Calculated properties

methylated a-SiO<sub>2</sub> (SiOCH model) with 2.8 Si-CH<sub>3</sub> and 1.4 OH per nm², bis(hexafluoroacetylacetonato)copper adsorbed on a full inhibitor layer of (dimethylamino)trimethylsilane (bound by SiMe3(NMe2) + H* → SiC3H9* + C2H7N; 0.7 per nm²), A = 1.45 nm², P = 10 Pa | transition-state theory on rev-vdW-DF2//r2SCAN+rVV10 (remark: not checked against measurements; crowded by its periodic images; one patch of a glass that a learned potential made; the slab may have a lower form; with estimated vibrations) | log10 of the equilibrium fractional coverage by the intact molecule, ignoring reactions (250 °C): -8.1
W(110) (clean surface), reaction Mo(cht)(CO)3 → C10H7MoO3* + H* (by C-H scission; Mo(cht)(CO)3 = tricarbonyl(cycloheptatriene)molybdenum) at a full inhibitor layer of butylphosphonic acid (bound by BuPO3H2 → PC4H10O3* + ½ H2; 5.4 per nm²), A = 1.48 nm², P = 10 Pa | transition-state theory on r2SCAN+rVV10 (remark: not checked against measurements; a surface atom is drawn up, over an unknown barrier; from a constrained structure, not a true saddle; the final products' energy is unknown; the inhibitors move aside, over an unknown barrier; with estimated vibrations) | log10 of the net rate per site in s⁻¹, ignoring competing reactions (150 °C): -110.6 | log10 of the net rate per site in s⁻¹, ignoring competing reactions (250 °C): -90.4 | log10 of the net rate per site in s⁻¹, ignoring competing reactions (350 °C): -76.6
amorphous HfO<sub>2</sub> with 6.7×10¹⁴ OH/cm², reaction Hf(NMe2)4 → HfC8H24N4(H)* (in which the surface's O-H bond parts, with what it took from the surface in brackets; Hf(NMe2)4 = tetrakis(dimethylamido)hafnium) at a full inhibitor layer of isopropanol (bound by iPrOH + OH* → C3H7O* + H2O; 5.0 per nm²), less one molecule per cell,, 1.19 nm² supercell | optB88-vdW//r2SCAN+rVV10 (remark: not checked against measurements; one patch of a glass that a learned potential made) | transition-state energy (relative to the separated reactants): 0.07 eV | activation barrier (from the adsorbed state): 1.01 eV | reaction energy (from the separated reactants to the adsorbed products): -0.05 eV
pristine TiN(100), reaction Ru(EtCp)2 → C14H17Ru* + H* (by C-H scission, on the surface's metal atoms; Ru(EtCp)2 = bis(ethylcyclopentadienyl)ruthenium) at a full inhibitor layer of butanoic acid (bound by nPrCOOH → C4H7O2* + ½ H2; 5.6 per nm²), 1.78 nm² supercell | r2SCAN+rVV10 (remark: not checked against measurements; from a constrained structure, not a true saddle) | transition-state energy (relative to the separated reactants): 4.15 eV | activation barrier (from the adsorbed state): 4.77 eV | shift of the transition-state energy by the inhibitor (inhibited less uninhibited surface, each at its best site): 3.82 eV
(0001) face of ruthenium with atomic oxygen adsorbed in one of every four hcp hollows (2×2 periodicity), reaction [C4H9S]* + Ru(EtCp)2 → EtCp* + [C4H9S]Ru(EtCp) (Ru(EtCp)2 = bis(ethylcyclopentadienyl)ruthenium) at a full inhibitor layer of butanethiol (bound by BuSH → C4H9S* + ½ H2; 5.7 per nm²), A = 1.76 nm², P = 10 Pa | transition-state theory on optB88-vdW//r2SCAN+rVV10 (remark: not checked against measurements; a surface atom is drawn up, over an unknown barrier; from a constrained structure, not a true saddle; with estimated vibrations) | log10 of the rate constant of the reaction from the adsorbed state in s⁻¹ (250 °C): -57.7
Cu(111) (clean surface), hydridodimethylaluminium adsorbed on a full inhibitor layer of butanethiol (bound by BuSH → C4H9S* + ½ H2; 6.1 per nm²), less one molecule per cell,, 1.48 nm² supercell | rev-vdW-DF2//r2SCAN+rVV10 (remark: not checked against measurements) | molecular adsorption energy (negative if bound): -1.29 eV